DFT results

SrIn3 (No. 194), r2SCAN-optimized geometry
functional: PBEsol + Boltzmann transport with a constant mean free path
remark: the same calculation in r2SCAN missed its lab check
ordinary low-field Hall coefficient RH for B ∥ a at 295 K (negative for electrons): 1.48 ×10⁻¹⁰ m³/C
low-field ordinary Hall coefficient RH at 295 K for B ∥ c: 7.80 ×10⁻¹⁰ m³/C
directionally averaged low-field Hall coefficient R0 at T = 295 K: 3.59 ×10⁻¹⁰ m³/C

1T-Nb2CS2 (P-3m1), r2SCAN structure
functional: r²SCAN + Boltzmann transport with a constant mean free path
remark: this method missed its lab check; without dispersion, so weakly bound layers or chains may lie too far apart; so anisotropic that a polycrystal's value can lie far from the mean; numerically unsure, as it hardly conducts in one direction
ordinary low-field Hall coefficient RH for B ∥ a at 295 K (negative for electrons): -3.54 ×10⁻¹⁰ m³/C
low-field ordinary Hall coefficient RH at 295 K for B ∥ c: -6.21 ×10⁻¹⁰ m³/C
directionally averaged low-field Hall coefficient R0 at T = 295 K: -4.43 ×10⁻¹⁰ m³/C

MgAuGa (No. 189), r2SCAN-optimized geometry
functional: r²SCAN + Boltzmann transport with a constant mean free path
remark: this method missed its lab check; the mean Hall coefficient's sign depends on the scattering that is assumed; the bands' parts of the mean Hall coefficient nearly cancel, so unequal scattering could change even its sign
ordinary low-field Hall coefficient RH for B ∥ a at 295 K (negative for electrons): -0.436 ×10⁻¹⁰ m³/C
low-field ordinary Hall coefficient RH at 295 K for B ∥ c: 0.294 ×10⁻¹⁰ m³/C
directionally averaged low-field Hall coefficient R0 at T = 295 K: -0.193 ×10⁻¹⁰ m³/C

B20 PtAl, r2SCAN-optimized geometry
functional: LAK + Boltzmann transport with a constant relaxation time
remark: the same calculation in r2SCAN missed its lab check on Hall coefficients for a constant mean free path
low-field ordinary Hall constant at 295 K (positive if hole-like): 4.88 ×10⁻¹⁰ m³/C

NbReSi (No. 189), r2SCAN-optimized geometry
functional: HSE06 + Boltzmann transport with a constant mean free path
remark: the same calculation in r2SCAN missed its lab check; so anisotropic that a polycrystal's value can lie far from the mean
ordinary low-field Hall coefficient RH for B ∥ a at 295 K (negative for electrons): -2.75 ×10⁻¹⁰ m³/C
low-field ordinary Hall coefficient RH at 295 K for B ∥ c: -1.90 ×10⁻¹⁰ m³/C
directionally averaged low-field Hall coefficient R0 at T = 295 K: -2.47 ×10⁻¹⁰ m³/C

YNiGe (No. 62), at the r2SCAN equilibrium geometry, lattice constants ordered b < a < c
functional: r²SCAN + Boltzmann transport with a constant mean free path
remark: this method missed its lab check
ordinary low-field Hall coefficient RH for B ∥ a at 295 K (negative for electrons): 4.37 ×10⁻¹⁰ m³/C
ordinary low-field Hall coefficient RH for B ∥ b at 295 K (negative for electrons): -0.032 ×10⁻¹⁰ m³/C
low-field ordinary Hall coefficient RH at 295 K for B ∥ c: 2.95 ×10⁻¹⁰ m³/C
directionally averaged low-field Hall coefficient R0 at T = 295 K: 2.43 ×10⁻¹⁰ m³/C

famatinite (Cu3SbS4), r2SCAN-optimized geometry
functional: r²SCAN + Boltzmann transport with a constant mean free path
remark: this method missed its lab check; it has a gap, or nearly one, in some functional, so may be no metal; the mean Hall coefficient's sign depends on the scattering that is assumed; the bands' parts of the mean Hall coefficient nearly cancel, so unequal scattering could change even its sign
ordinary low-field Hall coefficient RH for B ∥ a at 295 K (negative for electrons): 28.8 ×10⁻¹⁰ m³/C
low-field ordinary Hall coefficient RH at 295 K for B ∥ c: -3.09 ×10⁻¹⁰ m³/C
directionally averaged low-field Hall coefficient R0 at T = 295 K: 18.2 ×10⁻¹⁰ m³/C

Y2MgCu2 (No. 127), r2SCAN-optimized geometry
functional: r²SCAN + SOC + Boltzmann transport with a constant mean free path
remark: the same calculation in r2SCAN missed its lab check; the mean Hall coefficient's sign depends on the scattering that is assumed
ordinary low-field Hall coefficient RH for B ∥ a at 295 K (negative for electrons): -0.293 ×10⁻¹⁰ m³/C
low-field ordinary Hall coefficient RH at 295 K for B ∥ c: 0.404 ×10⁻¹⁰ m³/C
directionally averaged low-field Hall coefficient R0 at T = 295 K: -0.061 ×10⁻¹⁰ m³/C

KCu4As2 (No. 166), r2SCAN-optimized geometry
functional: HSE06 + Boltzmann transport with a constant relaxation time
remark: the same calculation in r2SCAN missed its lab check on Hall coefficients for a constant mean free path; the mean Hall coefficient's sign depends on the scattering that is assumed; so anisotropic that a polycrystal's value can lie far from the mean; numerically unsure, as it hardly conducts in one direction
ordinary low-field Hall coefficient RH for B ∥ a at 295 K (negative for electrons): -1.89 ×10⁻¹⁰ m³/C
low-field ordinary Hall coefficient RH at 295 K for B ∥ c: 4.45 ×10⁻¹⁰ m³/C
directionally averaged low-field Hall coefficient R0 at T = 295 K: 0.224 ×10⁻¹⁰ m³/C

CaPtP (No. 26), r2SCAN-relaxed structure, a < c < b
functional: r²SCAN + SOC + Boltzmann transport with a constant relaxation time
remark: the same calculation in r2SCAN missed its lab check on Hall coefficients for a constant mean free path; its Fermi surface is small, so slight doping could change this greatly; it has a gap, or nearly one, in some functional, so may be no metal; a component's sign depends on the scattering that is assumed; so anisotropic that a polycrystal's value can lie far from the mean
ordinary low-field Hall coefficient RH for B ∥ a at 295 K (negative for electrons): 232 ×10⁻¹⁰ m³/C
ordinary low-field Hall coefficient RH for B ∥ b at 295 K (negative for electrons): 128 ×10⁻¹⁰ m³/C
low-field ordinary Hall coefficient RH at 295 K for B ∥ c: -12.6 ×10⁻¹⁰ m³/C
directionally averaged low-field Hall coefficient R0 at T = 295 K: 116 ×10⁻¹⁰ m³/C

silver subfluoride (Ag2F) (P-3m1)
functional: RPBE + Boltzmann transport with electron-phonon scattering
remark: the same calculation in r2SCAN missed its lab check on Hall coefficients for a constant mean free path; so anisotropic that a polycrystal's value can lie far from the mean
ordinary low-field Hall coefficient RH for B ∥ a at 295 K (negative for electrons): -6.10 ×10⁻¹⁰ m³/C
low-field ordinary Hall coefficient RH at 295 K for B ∥ c: -2.82 ×10⁻¹⁰ m³/C
directionally averaged low-field Hall coefficient R0 at T = 295 K: -5.01 ×10⁻¹⁰ m³/C
phonon-limited Hall mobility at 295 K from direction-averaged transport coefficients: 17 cm2/V·s

Heusler Cu2TiIn (No. 225), r2SCAN-optimized geometry
functional: HSE06 + Boltzmann transport with a constant mean free path
remark: the same calculation in r2SCAN missed its lab check
low-field ordinary Hall constant at 295 K (positive if hole-like): -2.14 ×10⁻¹⁰ m³/C

Nb3AsTe3 (No. 176), r2SCAN-optimized geometry
functional: PBEsol + Boltzmann transport with a constant mean free path
remark: the same calculation in r2SCAN missed its lab check; so anisotropic that a polycrystal's value can lie far from the mean
ordinary low-field Hall coefficient RH for B ∥ a at 295 K (negative for electrons): -16.0 ×10⁻¹⁰ m³/C
low-field ordinary Hall coefficient RH at 295 K for B ∥ c: -20.2 ×10⁻¹⁰ m³/C
directionally averaged low-field Hall coefficient R0 at T = 295 K: -17.4 ×10⁻¹⁰ m³/C

Ca2Pd2Ag (No. 71), crystal structure from r²SCAN, cell edges a, b, c in order of increasing length
functional: r²SCAN + Boltzmann transport with a constant relaxation time
remark: this method missed its lab check on Hall coefficients for a constant mean free path
ordinary low-field Hall coefficient RH for B ∥ a at 295 K (negative for electrons): -2.33 ×10⁻¹⁰ m³/C
ordinary low-field Hall coefficient RH for B ∥ b at 295 K (negative for electrons): -4.02 ×10⁻¹⁰ m³/C
low-field ordinary Hall coefficient RH at 295 K for B ∥ c: -1.25 ×10⁻¹⁰ m³/C
directionally averaged low-field Hall coefficient R0 at T = 295 K: -2.53 ×10⁻¹⁰ m³/C

SnNb3S6 (P63/mcm), r2SCAN structure
functional: PBEsol + Boltzmann transport with a constant mean free path
remark: the same calculation in r2SCAN missed its lab check; so anisotropic that a polycrystal's value can lie far from the mean
ordinary low-field Hall coefficient RH for B ∥ a at 295 K (negative for electrons): 14.7 ×10⁻¹⁰ m³/C
low-field ordinary Hall coefficient RH at 295 K for B ∥ c: 15.5 ×10⁻¹⁰ m³/C
directionally averaged low-field Hall coefficient R0 at T = 295 K: 14.9 ×10⁻¹⁰ m³/C

ScRe2O6 (No. 14), relaxed using the r2SCAN functional, b the shortest axis and a the longest
functional: PBEsol + Boltzmann transport with a constant relaxation time
remark: the same calculation in r2SCAN missed its lab check on Hall coefficients for a constant mean free path; so anisotropic that a polycrystal's value can lie far from the mean
directionally averaged low-field Hall coefficient R0 at T = 295 K: -6.24 ×10⁻¹⁰ m³/C